Calculated properties

Q: What does r²SCAN+rVV10 give for a vacuum-separated HfO2 (101) slab containing 6 cation planes and constructed from the tetragonal structure (space group P42/nmc) (2 Gd on Hf sites and 1 O vacancy per 45 Å² cell, dopants in the innermost layers, clean surfaces, indices of the 3.6 × 3.6 × 5.2 Å bulk cell) (remark: not checked against measurements; the doped film is only metastable)?
A: The solution energy relative to bixbyite Gd2O3 and monoclinic HfO2 is -0.203 eV per Gd and the magnitude of the dopant-induced change in the vacuum potential step across the slab is 0.43 eV.

Q: What does PBEsol on r²SCAN+rVV10 geometries give for a free-standing Hf0.5Zr0.5O2 slab (parent phase: polar orthorhombic Pca21, orientation: (001), cation layers: 6) (polar axis c, Hf and Zr in alternate planes, 1×2 cell, with 2 × (OH⁻ added on the positive face and H⁺ added on the negative face), doped with 2 Gd for Hf and 1 O vacancy per 53 Å² cell, dopants in the outermost cation layer at the polarization's positive face) (remark: not checked against measurements; includes a lasting rearrangement of the host)?
A: The solution energy relative to bixbyite Gd2O3 and monoclinic HfO2 is -0.354 eV per Gd.

Q: What does r²SCAN on r²SCAN+rVV10 geometries give for a free-standing ZrO2 slab (parent phase: polar orthorhombic Pca21, orientation: (100), cation layers: 6) (clean 1×2 slab, polar direction c, 1 V_O and 2 substitutional Gd on Zr sites per 51 Å² cell, dopants in cation layer 2 (surface = 1)) (remark: not checked against measurements; the doped film is only metastable)?
A: The solution energy relative to bixbyite Gd2O3 and monoclinic ZrO2 is 0.559 eV per Gd and the vacuum-level offset of the doped film minus that of the undoped film (dopant-side face relative to the opposite face) is -0.40 eV.